r²SCAN run on hexagonal LiMgTl (space group P63/mmc) finished: reflectance dip wavelength = 530 nm, R at the reflectance dip = 67 %
r²SCAN run on trigonal CaNi2P2Sr (space group P-3m1) finished: reflectance dip wavelength = 590 nm, R at the reflectance dip = 46 %
r²SCAN run on tetragonal Cu4P2SbSr (space group P4/mmm) finished: reflectance dip wavelength = 420 nm, R at the reflectance dip = 31 %
r²SCAN run on orthorhombic Al5Rh6Ti (space group Cmmm) finished: reflectance dip wavelength = 600 nm, R at the reflectance dip = 41 %